Computed values

With PBE+D3(BJ), we obtain for the (001) facet of rutile GeO₂ in P4₂/mnm (7.3 Å slab) an ionisation energy of 7.03 eV. Calculations on the (100) facet of HfZrO₄ in C2/m (17.7 Å slab) with PBEsol (remark: doubtful: the cells may differ in a second way, such as a distortion that only some of them made, so their differences needn't come from the stated change) yield an ionisation energy of 6.79 eV. Calculations on a nanosheet of BiSb₃S₃Te₃ with r2SCAN (remark: doubtful) yield an ionisation energy of 5.52 eV. With LDA, we obtain for the (112̄0) facet of In₂AlSb₃ in P3m1 (9.1 Å slab) an ionisation energy of 4.76 eV. Calculations on the (010) facet of BaZnF₄ in Cmc2₁ (21.8 Å slab) with r2SCAN yield an ionisation energy of 7.54 eV. With r2SCAN+rVV10, we obtain for the (001) surface of rock-salt MgS in Fm-3m (10.4 Å film) an ionisation energy of 5.88 eV. Calculations on the (001) facet of LiInO₂ in I4₁/amd (4.6 Å slab) with HSE06@PBE yield an ionisation energy of 6.31 eV. Calculations on a nanosheet of Hf₂ZrS₃Se₃ in Cm (3 layers thick) with LDA yield an ionisation energy of 5.87 eV. With PBE, we obtain for a nanosheet of WSeTe in P3̄m1 (3 layers thick) (remark: doubtful) an ionisation energy of 4.16 eV. Calculations on the (112̄0) facet of Al₂AsBi in P3m1 (4.2 Å slab) with PBE yield an ionisation energy of 4.98 eV. With HSE06@PBE, we obtain for a sheet of CdCl2 in R-3m (2 layers) an ionisation energy of 8.94 eV. With PBE, we obtain for the (112̄0) facet of Al₅P₂As₃ in R3m (4.0 Å slab) an ionisation energy of 5.78 eV.